Formula; Space group; Functional; Remark; Formation energy from the elements [eV atom⁻¹]; measured
MnAl2Ge; Cmcm; DFT (r2SCAN); doubtful: it includes the strain energy of another functional's geometry; -0.1; -
TiW3S7Te; P3m1; r2SCAN+D3(BJ); -; -1.0; -
tetragonal SrMgPd2Zn; I-4m2, #119; hybrid DFT (HSE06); -; -0.7; -
Hg4CdSe2Te3; R3m; PET-OMat-S (machine-learned potential); -; -0.2; -
Ta4AuC2P; P-6m2; MS-PBEl; doubtful: it includes the strain energy of another functional's geometry; -0.6; -
trigonal ordered Hf0.5Zr0.5S1.75Se0.25; P3m1, #156; MACE-MPA-0+D3(BJ) (machine-learned potential); -; -1.6; -
In4Te2SeS; R3m; PET-OMAD-S+D3(BJ) (machine-learned potential); -; -0.3; -
rhombohedral CeNF; R-3m, #166; r2SCAN+D3(BJ); -; -2.9; -
monoclinic Sc4CuO7; C2/m, #12; r2SCAN+rVV10; -; -3.2; -
rhombohedral Ga2Al3NSb4; R3m, #160; DFT (LDA); doubtful: it includes the strain energy of another functional's geometry; -0.1; -
tetragonal ZrO2; -; SevenNet-0 (machine-learned potential); -; -3.3; ZrO2 (phase not stated): formation enthalpy = -1101 kJ/mol (298 K)
BaCd2Al; Cmcm; DFT-PBEsol; -; -0.2; -
tetragonal Ni7Al; I4/mmm, #139; DFT (LDA); doubtful: it includes the strain energy of another functional's geometry; -0.2; -
tetragonal Ti5Mo4Ru; P4/mmm, #123; DFT-PBEsol; -; -0.2; -
tetragonal IrPtCu3Al5; P4mm, #99; DFT-PBEsol; -; -0.5; -
trigonal InGeS3; P-31m, #162; PBEsol+D3(BJ); -; -0.6; -
orthorhombic Cu2CdSiO4; Ama2, #40; MACE-MPA-0 (machine-learned potential); -; -1.3; -
orthorhombic CBr2Te4; Pna21, #33; rVV10; -; 0.1; -
rhombohedral Rb2K2CdBi2; R-3m, #166; DFT (LDA); doubtful: it includes the strain energy of another functional's geometry; -0.3; -
orthorhombic ordered Hf0.5Zr0.5MoSi; Pmn21, #31; r2SCAN+SOC; -; -0.8; -
Cr2TiNbN4; Cm; DFT-PBEsol; doubtful: the cell's symmetry or starting geometry may have kept it from a lower structure; -1.0; -
trigonal Sc2CuGa3; P3m1, #156; RPA@r2SCAN; -; -0.6; -
tetragonal CuZn2GaTe4; I-42m, #121; DFT (r2SCAN); -; -0.5; -
monoclinic C9H14F6N2O4; P21, #4; r2SCAN+D3(BJ); doubtful: it includes the strain energy of another functional's geometry; -0.8; -
tetragonal Ca2BiI; P4/mmm, #123; DFT (r2SCAN); -; -1.4; -
Mn3P4; Immm; DFT (LDA); doubtful: it includes the strain energy of another functional's geometry; 0.0; -
tetragonal Cu2CoGeTe4; I-42m, #121; PET-OMat-S (machine-learned potential); not the ground state; 0.0; -
trigonal Sr3Mg2Li2As4; P-3m1, #164; r2SCAN+rVV10; -; -1.2; -
monoclinic Sc2Ge2S7; C2/m, #12; DFT-PBEsol; -; -0.9; -
hexagonal HfCr2AlC2; P63/mmc, #194; DFT (r2SCAN); -; -0.4; -
rhombohedral KTiTe2; R3m, #160; TM; -; -0.9; -
monoclinic Ta2WMo6; C2/m, #12; DFT-PBEsol; -; -0.1; -